Simulation summary

At the Stillinger-Weber (force field) level, CdHgTeSe [Pm] shows an excess enthalpy over a mechanical mixture of P3m1 CdHgTe2 and P3m1 CdHgSe2 of 7.796 meV per atom.